DFT results

With r²SCAN+rVV10, we obtain for PtTeBr2 in P21/m (remark: without LO-TO splitting) a top zone-centre optical mode of 221 cm^-1.

With SevenNet-l3i5 (machine-learned potential), we obtain for Al₄InN₂P₃ in R3m (remark: without LO-TO splitting) a top zone-centre optical mode of 653 cm^-1.

With DFT-PBEsol, we obtain for GaIn₃P₃As in Cm (cell parameters taken from In₃GaP₃Sb) (remark: without LO-TO splitting) a top zone-centre optical mode of 319 cm^-1.

Calculations on SrLi₄N₂ in I4₁/amd with PET-OMAD-S (machine-learned potential) (remark: without LO-TO splitting) yield a top zone-centre optical mode of 717 cm^-1.